With r2SCAN+rVV10, we obtain for Cd2Sn2P3As [C2, monoclinic] (remark: doubtful: it includes the strain energy of another functional's geometry) a formation enthalpy of -0.16 eV/atom.
With DFT (r2SCAN), we obtain for CuGaSTe [Cc, monoclinic] a formation enthalpy of -0.50 eV/atom.
Calculations on ScNbGe [I4/mmm, tetragonal] with r2SCAN+SOC yield a formation enthalpy of -0.71 eV/atom.
With DFT-PBEsol, we obtain for HfTa5Mo6 [Immm, orthorhombic] a formation enthalpy of -0.15 eV/atom.
With PET-OMAD-S (machine-learned potential), we obtain for Sc3RhGa2 [P4/mmm, tetragonal] a formation enthalpy of -0.76 eV/atom.
Calculations on Y3Pt2AuZn3 [P-62m, hexagonal] with OFR2 (remark: doubtful: it includes the strain energy of another functional's geometry) yield a formation enthalpy of -0.90 eV/atom.
With DFT-PBEsol, we obtain for PtNi8 [I4/mmm, tetragonal] a formation enthalpy of -0.02 eV/atom.
With SOGGA, we obtain for Ti4GaC2S [P-6m2, hexagonal] (remark: doubtful: it includes the strain energy of another functional's geometry) a formation enthalpy of -1.10 eV/atom.
Calculations on SrRuPF [P4/nmm] with PET-MAD-S 1.6 (machine-learned potential) yield a formation enthalpy of -2.29 eV/atom.
With DFT (r2SCAN), we obtain for LiO2 [Pa-3] a formation enthalpy of -0.84 eV/atom.
Calculations on In2CdGeSe4 [I-42m, tetragonal] with hybrid DFT (HSE06) yield a formation enthalpy of -0.42 eV/atom.
Calculations on Ag4In [I4/m, tetragonal] with hybrid DFT (HSE06) yield a formation enthalpy of -0.06 eV/atom.
Calculations on Mo6Cr7 [R-3m, rhombohedral] with hybrid DFT (HSE06) (remark: doubtful: it includes the strain energy of another functional's geometry) yield a formation enthalpy of 0.76 eV/atom.
Calculations on NiMoO4 [Cmcm, orthorhombic] with hybrid DFT (HSE06) yield a formation enthalpy of -1.82 eV/atom. Experimentally, NiMoO4 (C2/m) has a formation enthalpy of -251.3 kcal/mol (298 K).
With DFT-PBEsol, we obtain for LaBi3 [I4/mmm, tetragonal] a formation enthalpy of -0.57 eV/atom.
Calculations on Sn2Ge3SeTe4 [R3m, rhombohedral] with hybrid DFT (HSE06) yield a formation enthalpy of -0.16 eV/atom.
With PET-OMAD-S (machine-learned potential), we obtain for HgMgTe2 [R3m, rhombohedral] a formation enthalpy of -0.47 eV/atom.
With DFT-PBEsol, we obtain for TlSbO4 [Cmmm, orthorhombic] a formation enthalpy of -1.06 eV/atom.
With BEEF-vdW, we obtain for Ba3As2Bi [P-62m, hexagonal] a formation enthalpy of -1.01 eV/atom.
With SevenNet-0 (machine-learned potential), we obtain for Pd3AgAu4In4 [P3m1, trigonal] a formation enthalpy of -0.26 eV/atom.
With vdW-DF2, we obtain for Mg4PdPtCu6 [R-3m] (remark: doubtful: it includes the strain energy of another functional's geometry) a formation enthalpy of -0.31 eV/atom.
Calculations on Ru2CuAl3 [Cmmm, orthorhombic] with DFT (r2SCAN) yield a formation enthalpy of -0.67 eV/atom.
With WC, we obtain for Ta4Mo3 [C2/m, monoclinic] (remark: doubtful: it includes the strain energy of another functional's geometry) a formation enthalpy of -0.17 eV/atom.
Calculations on In4AlP4Sb [Imm2, orthorhombic] with DFT (r2SCAN) yield a formation enthalpy of -0.37 eV/atom.
With SevenNet-0 (machine-learned potential), we obtain for Zr8ZnCd3O2 [P1, triclinic] (remark: doubtful: it relaxed to a cell whose proportions differ from the given one's by over 8%) a formation enthalpy of -0.64 eV/atom.
Calculations on Cs2LiFeCl6 [Fm-3m, cubic] with DFT (r2SCAN) (remark: not the ground state) yield a formation enthalpy of -1.83 eV/atom.
With r2SCAN+D3(BJ)-ATM, we obtain for Zr2Ti3Ge4 [P21/c, monoclinic] (remark: doubtful: it includes the strain energy of another functional's geometry) a formation enthalpy of -0.93 eV/atom.
Calculations on CsZnAgS2 [Cmme, orthorhombic] with SCAN (remark: doubtful: it includes the strain energy of another functional's geometry) yield a formation enthalpy of -0.94 eV/atom.
Calculations on Y6In2N [Fm-3m] with DFT (r2SCAN) yield a formation enthalpy of -0.78 eV/atom.
With DFT (r2SCAN), we obtain for VCr3Rh20 [Fmm2, orthorhombic] a formation enthalpy of -0.07 eV/atom.
With SevenNet-l3i5 (machine-learned potential), we obtain for SnO2 [Fd-3m, cubic] a formation enthalpy of -1.45 eV/atom. As measured, SnO2 (rutile, P42/mnm) has a formation enthalpy of -138.8 kcal/mol.
Calculations on WPd3 [I4/mmm] with hybrid DFT (HSE06) (remark: doubtful: it includes the strain energy of another functional's geometry) yield a formation enthalpy of -0.04 eV/atom.